HfTi2Ni9 (P4/mmm) | DFT-r2SCAN | optical dielectric constant (real part, 633 nm): 4.6 | imaginary permittivity ε″ at 633 nm: 56
SrAg2InSn (Imm2) | DFT-r2SCAN | stiffness coefficient c11: 87.7 GPa | stiffness coefficient c12: 23.3 GPa | stiffness coefficient c13: 45.0 GPa | stiffness coefficient c22: 82.6 GPa | stiffness coefficient c23: 47.9 GPa | stiffness coefficient c33: 86.9 GPa
U2AmO6 (P2) | DFT-HSE06 | magnitude of the largest Am magnetic moment within atomic spheres: 5.50 μB | magnitude of the largest U magnetic moment within atomic spheres: 1.63 μB
CrCoIr2 (Cmcm) | DFT-r2SCAN | atomic volume: 13.1 A^3/atom